Computed values

AlB₄Co₄ (space group Immm)
functional: r²SCAN
shear modulus: 127 GPa
Young's modulus: 326 GPa

BaHPSr (space group P2₁/c)
functional: r²SCAN+rVV10
shear modulus: 21 GPa
Young's modulus: 53 GPa

Al₆Ni₅O₁₄ (space group P-1)
functional: r²SCAN
shear modulus: 110 GPa
Young's modulus: 280 GPa

Al₁₁Cu₄Mn₁₃Te₃₂ (space group P-4)
functional: r²SCAN
shear modulus: 14 GPa
Young's modulus: 39 GPa

CoO₈SnTa₂ (space group P-42₁m)
functional: r²SCAN+U
shear modulus: 93 GPa
Young's modulus: 243 GPa

SrCa3Al3Si5 (space group P3m1)
functional: r²SCAN
shear modulus: 35 GPa
Young's modulus: 88 GPa

CrF₃O₃RbV (space group Cc)
functional: r²SCAN+U
shear modulus: 37 GPa
Young's modulus: 95 GPa

AgBa₄Ca₂Hf₈NdO₂₄ (space group Pm)
functional: r²SCAN
shear modulus: 90 GPa
Young's modulus: 227 GPa

AlO₃Sc (space group Pnma)
functional: r²SCAN
shear modulus: 86 GPa
Young's modulus: 220 GPa
observed: AlO3Sc (perovskite, Pnma): shear modulus = 140 GPa (isotropic aggregate value)

MnHf2S4 (space group Fd-3m)
functional: r²SCAN
shear modulus: 25 GPa
Young's modulus: 69 GPa